Within WC, Au5Ag (P4/mmm) (on the lattice of Au5Cu) is found to have a density of electronic states g(E) within roughly 0.2 eV on either side of the Fermi level of 0.271 states/eV per atom.